DFT results

compound; symmetry; functional; result
SrNiO3; P63mc; r2SCAN+U; "density 5.39 g/cm³; energy above competing phases 16 meV/atom"
NdZnSbO; P4/nmm; hybrid DFT (HSE06); "density 6.91 g/cm³; energy above competing phases -53 meV/atom"
SrThTe₄; P2₁; r2SCAN+rVV10; "density 7.18 g/cm³; cohesive energy 4.49 eV/atom"
Li2Sn3; P4/mmm; DFT (r2SCAN); "density 5.58 g/cm³; energy above competing phases 20 meV/atom; cohesive energy 2.83 eV/atom; states at Fermi level 0.35 per eV per atom"